Calculated properties

Mo5B2Si T2 phase, pressurized to 7.5 GPa by r²SCAN → density of states within about 0.4 eV of the Fermi energy 0.571 states/eV per atom